When a Sr-on-Hf substitution paired with H in an interstitial position in monoclinic hafnium(IV) oxide (charge 0, spin 1/2, about C1 symmetry, nucleus: Sr with 7 O at 2.30 to 2.49 Å and 1 H at 2.75 Å, part of the defect, 2.36 Å from the atom with the most spin) is calculated with r2SCAN on HSE06 geometries (remark: this charge is never the stable one; the isotropic part lacks core polarization), the isotropic hyperfine interaction constant A_iso for ⁸⁷Sr is -23.4 MHz and the ⁸⁷Sr anisotropic hyperfine coupling b (A∥ = a + 2b) is -5.89 MHz.